Simulation summary

We ran r2SCAN+rVV10 on a (10-11)-oriented LuAg3Sb2S6 surface (R-3) and found that its ionization potential is 5.6 eV. We ran r2SCAN, against HSE06's band edges on arsenic on the selenium site (As_Se) in Be4Se3S (P-43m) and found that its acceptor ionisation energy (EA − EV) is 1.39 eV, its min(ET − EV, EC − ET) for the deepest defect level is 1.39 eV, its acceptor-related photoluminescence band maximum ħω_max is 1.67 eV and its classical energy barrier to non-radiative capture at the defect is 1.73 eV.